Calculated properties

With r2SCAN meta-GGA, we obtain for a SrNi2B2(110) slab in #63 (terminated by SrNi2 over 2 B) a tensile surface stress averaged over directions of -0.1 N/m.

With r2SCAN meta-GGA, we obtain for a EuPdCd(001) slab in #62 (terminated by Cd over Pd) a tensile surface stress averaged over directions of 0.7 N/m.

Calculations on the (010) surface of MnRu6Si5 in Cmmm (ending in Ru2Si2 over MnRu2Si) with r2SCAN meta-GGA yield a tensile surface stress averaged over directions of 4.9 N/m.

With r2SCAN meta-GGA, we obtain for a perovskite CaFeO3(001) slab in #62 (terminated by 2 O over O) a tensile surface stress averaged over directions of 1.6 N/m.

With r2SCAN meta-GGA, we obtain for a HfMnSi(101) slab in #62 (terminated by HfSi over Hf) a tensile surface stress averaged over directions of 1.4 N/m.

With r2SCAN meta-GGA, we obtain for the (001) surface of Mg2C3 in C2/m (ending in Mg over C) a tensile surface stress averaged over directions of 1.6 N/m.

Calculations on the (111) surface of HfRh in Pm-3m (ending in half a plane of Hf over Rh) with r2SCAN meta-GGA yield a tensile surface stress averaged over directions of 2.1 N/m.

Calculations on the (011) surface of SrSnSiS4 in P21/m (ending in SnS2 over SrS) with r2SCAN meta-GGA yield a tensile surface stress averaged over directions of 0.2 N/m.